DFT results

Task: estimate the r2SCAN result for ordered HfGa₀.₅Al₀.₅ [P4/mmm, tetragonal].
Answer: bulk modulus B 119 GPa

Task: estimate the r2SCAN+rVV10 result for the (112̄0) surface of Ac1 N3 W1 [R3c, rhombohedral].
Answer: VBM depth below vacuum 5.09 eV

Task: estimate the r2SCAN result for Ge2 P1 Si9 Zr6 [P1̄, triclinic].
Answer: calculated density 5.25 g/cm^3, formation energy with respect to competing phases 57 meV per atom, cohesive energy (E_coh) 5.51 eV per atom and density of states at the Fermi level 0.20 per eV per atom

Q: What does r2SCAN give for O7 Si2 W1 [Pmma, orthorhombic]?
A: The formation energy per atom is -2.69 eV per atom.

Task: estimate the r2SCAN result for Ca2 Hg5 In1 [Pmmn, orthorhombic].
Answer: formation energy per atom -0.42 eV per atom

Task: estimate the r2SCAN result for Ir1 Ni2 Pt2 [R3̄m, rhombohedral].
Answer: net magnetic moment μ 0.00 Bohr magnetons per atom

Task: estimate the r2SCAN result for a neutral vacancy on the Si sublattice (V_Si) in C23 Si25 [P3m1, trigonal] (silicon chemical potential at its upper limit).
Answer: defect formation energy -0.76 eV

Task: estimate the HSE06 result for silicon phosphide [P6₃/mmc, hexagonal].
Answer: net magnetic moment μ 0.00 Bohr magnetons per atom

Task: estimate the r2SCAN result for Ni2 Sc3 Zr3 [Cm, monoclinic].
Answer: average volume per atom 20.2 Å^3/atom

Q: What does r2SCAN give for the (331) surface of zinc blende boron phosphide (remark: may be polar)?
A: The surface energy is 2.41 J/m^2.

Task: estimate the G0W0 from r2SCAN result for Be1 I4 Na2 [I4̄2m, tetragonal].
Answer: theoretical G0W0 band gap 6.49 eV

Q: What does r2SCAN+rVV10 give for Cd1 O6 Pb1 Te1 [P312, trigonal]?
A: The net magnetic moment μ is 0.00 Bohr magnetons per atom.